amorphous Ni72Al18N10, melt-quenched, begun with parallel moments by r2SCAN on PBEsol geometries (remark: this functional tends to overestimate metals' moments; a learned potential made the glass) → N(E_F) 0.72 states/(eV atom)
Ti48Al12O40 as a non-crystalline solid, liquid-quenched by PBEsol (remark: a learned potential made the glass) → N(E_F) 0.57 states/(eV atom)
Ru36Ta24N40 as a non-crystalline solid, liquid-quenched by PBEsol (remark: its elements have begun to separate, so it may depend on the cell's size; a learned potential made the glass) → N(E_F) 0.49 states/(eV atom)
CoSi in P213, No. 198, unsupported (110) film with a thickness of 0.62 nm, made, Si-terminated 12-layer film, both faces cut 0.58 Å above the next Co/Si layer, one-sided ordered F adsorption of 3.7 atoms/nm² on the top by r²SCAN (remark: magnetic here, unlike the bulk, perhaps spuriously; functionals differ widely on its moments) → Fermi-level DOS normalized per conductor atom 0.0942 states/(eV atom)
TaN in Fm-3m, free-standing 1.09 nm thick (110) film, 7 atomic layers by r²SCAN (remark: magnetic here, unlike the bulk, perhaps spuriously) → density of states at the Fermi level 0.354 states/(eV atom)
NiSi in Pnma, randomly placed Rh atoms on Ni sites, 12.0 per 100 lattice sites, or 24% of the Ni sites by LDA on PBEsol geometries (remark: a cell changed shape, which a film might not allow) → density of states at the Fermi level 0.27 states/(eV atom)
OsSi in Pm-3m, No. 221, unsupported (110) film with a thickness of 1.87 nm, made, 9-atomic-layer-thick film by PBEsol + non-self-consistent spin-orbit coupling on rescaled r2SCAN geometries → density of states at the Fermi level 0.365 states/(eV atom)
Al2Cu in I4/mcm, No. 140, Hf randomly substituted for Al, 4% of Al sites, equivalent to 2.9 per 100 total lattice sites by r2SCAN on PBEsol geometries (remark: many defects may have changed form on relaxing) → density of states at the Fermi level 0.32 states/(eV atom)
Mo in Im-3m, No. 229, V randomly substituted for Mo, 25.0 defects per 100 lattice sites by r2SCAN on PBEsol geometries → density of states at the Fermi level 0.49 states/(eV atom)
Al3Sc in Pm-3m, randomly placed interstitial B atoms, 12.0 per 100 lattice sites by LDA on PBEsol geometries → density of states at the Fermi level 0.37 states/(eV atom)
MoP in P-6m2, free-standing 3.02 nm thick (0001) film, 19 atomic layers, both faces Mo-terminated, with 5.5 N atoms/nm² adsorbed in an ordered layer on the top face by PBEsol on rescaled r2SCAN geometries → Fermi-level DOS normalized per conductor atom 0.495 states/(eV atom)
Al3Os2 in I4/mmm, No. 139, unsupported (110) film with a thickness of 0.22 nm, made, 1-atomic-layer slab by RPBE on rescaled r2SCAN geometries → density of states at the Fermi level 0.729 states/(eV atom)
Ir in Fm-3m, randomly placed S atoms on Ir sites, 12.0 per 100 lattice sites by LDA on PBEsol geometries (remark: many defects may have changed form on relaxing; not fully relaxed) → density of states at the Fermi level 0.88 states/(eV atom)
TiN in Fm-3m, free-standing 5.08 nm thick (100) film, 24 atomic layers by PBEsol on rescaled r2SCAN geometries → density of states at the Fermi level 0.397 states/(eV atom)
Ta60Al15N25 as a non-crystalline solid, liquid-quenched by PBEsol (remark: a learned potential made the glass) → N(E_F) 0.48 states/(eV atom)
Ta30Si45C25 as a non-crystalline solid, liquid-quenched by PBEsol (remark: some light atoms bonded to each other; not fully relaxed; a learned potential made the glass) → N(E_F) 0.36 states/(eV atom)
RuSi in Pm-3m, No. 221, C randomly substituted for Ru, 12% of Ru sites, equivalent to 6.1 per 100 total lattice sites by r2SCAN on PBEsol geometries (remark: the lattice partly rebuilt itself on relaxing) → density of states at the Fermi level 0.20 states/(eV atom)
Ru in P63/mmc, No. 194, Ar randomly substituted for Ru, 6.2 defects per 100 lattice sites by LDA on PBEsol geometries → density of states at the Fermi level 0.90 states/(eV atom)
IrAl3 in P63/mmc, No. 194, suspended 0.82 nm diameter [0001]-oriented nanowire, 27 atoms per unit cell, composition Al20Ir7 by PBEsol + non-self-consistent spin-orbit coupling on rescaled r2SCAN geometries (remark: partly reconstructed from the ideal cut) → density of states at the Fermi level 0.290 states/(eV atom)
AlOs in Pm-3m, No. 221, unsupported (110) film with a thickness of 0.42 nm, made, 2-atomic-layer-thick film by RPBE on rescaled r2SCAN geometries → density of states at the Fermi level 1.16 states/(eV atom)
amorphous Ir50Ta50, melt-quenched by PBEsol (remark: a learned potential made the glass) → N(E_F) 0.70 states/(eV atom)
TaSi2 in P6222, free-standing 0.43 nm thick (10-11) film, 11 atomic layers, both faces Si-terminated and cut 0.67 Å above the next Si layer by RPBE on rescaled r2SCAN geometries (remark: functionals differ widely on its moments) → density of states at the Fermi level 0.568 states/(eV atom)
ZrSi2 in Cmcm, No. 63, anti-site disordering, degree of long-range order η = 0.49, 1 for perfect order, 0 for a random alloy by PBEsol (remark: the lattice partly rebuilt itself on relaxing; a cell changed shape, which a film might not allow; not fully relaxed) → density of states at the Fermi level 0.43 states/(eV atom), energy per atom relative to the perfect crystal 0.346 eV/atom
NbSi2 in P6222, No. 180, unsupported (10-10) film with a thickness of 0.79 nm, made, 11 atomic layers, symmetric Si termination, as-cut d_12 = 0.66 Å to the subsurface Si layer by PBEsol + non-self-consistent spin-orbit coupling on rescaled r2SCAN geometries → density of states at the Fermi level 0.465 states/(eV atom)